Computed values

According to mBEEF, BaAg2SnSeS2Te in P1 (remark: doubtful: it includes the strain energy of another functional's geometry) has an energy of mixing from BaAg2SnSe3Te and BaAg2SnS3Te in the P1 structure of 2.533 meV/atom.